Q: What does PBEsol give for tetragonal MnGe$_{4}$Se$_{5}$ (space group I4, tetragonal)?
A: The volume is 20.9 A^3/atom.

Task: estimate the PET-OMAD-S (machine-learned potential) result for Rb2N3I (space group P4/mbm).
Answer: volume 25.6 A^3/atom

Q: What does PET-OMat-S (machine-learned potential) give for hexagonal La$_{6}$InSn$_{2}$ (space group P$\bar{6}$2m, hexagonal)?
A: The volume is 34.0 A^3/atom.

Q: What does r2SCAN give for orthorhombic MgAu$_{6}$Zn$_{5}$ (space group Immm, orthorhombic)?
A: The volume is 15.9 A^3/atom.

Q: What does r2SCAN+rVV10 give for TlAlSe2 (space group I4/mcm)?
A: The volume is 25.9 A^3/atom.

Task: estimate the r2SCAN result for Zn8SeTe7 (space group Pmm2).
Answer: volume 27.8 A^3/atom

Q: What does PBEsol give for tetragonal Cd$_{4}$SnS$_{5}$ (space group I4/mmm, tetragonal)?
A: The volume is 20.4 A^3/atom.

Task: estimate the rev-vdW-DF2 result for monoclinic HfTiVS$_{4}$Te$_{2}$ (space group Cm, monoclinic).
Answer: volume 22.3 A^3/atom